crystal; symmetry; system; functional; net magnetic moment μ [μB/atom]
Co₂Fe₂Mn; Fmm2; +1.12% shear strain between [010] and [001]; DFT (PBEsol); 1.9
Ni₃Co₇; C2/m; -; DFT (PBEsol); 1.3
NiWO4; P2/c; +1% biaxial strain in the (010) plane; DFT (r2SCAN); 0.3
FeLa₃O₆; Cmc2₁; spins ferromagnetic; hybrid DFT (HSE06); 0.5